Q: What does r²SCAN+U give for BaCoTaO5 (space group C2/c)?
A: The electron density of states mass is 13 m_e, the effective density of conduction states at 300 K is 1.1e+21 per cm³, the distance to the next conduction band of its spin is 0.00 eV, the hole mass is 4.6 m_e, the hole density of states mass is 7.9 m_e and the effective density of valence states at 300 K is 5.5e+20 per cm³.

Q: What does DFT (r2SCAN) give for cubic SrMgPt₄ (space group F4̄3m)?
A: The field gradient Vzz (Sr) is 0.00 ×10²¹ V/m² and the field gradient Vzz (Mg) is 0.00 ×10²¹ V/m².